DFT results

a-InGaZnO4 obtained at a quenching rate of 3 K ps⁻¹, Zn atom (bonded to 4 O; 3.58 Å from the defect) at an O vacancy holding two H (charge +2; as one H on metal and a hydroxyl; the missing O was bonded to 2 In and 1 Ga; nearest metals Ga at 1.9 Å, In at 2.0 Å, In at 2.3 Å, Ga at 3.3 Å and Zn at 3.6 Å); r2SCAN (remark: not checked against measurements; a learned potential made the glass; without the cell's charged background, about 0.2 eV higher per unit of positive charge; with the core hole its sign may differ); initial-state Zn 1s core-level binding energy shift relative to the Zn average in the defect-free film 0.38 eV; initial-state ΔBE(Zn 1s) vs. the same atom without the defect 0.18 eV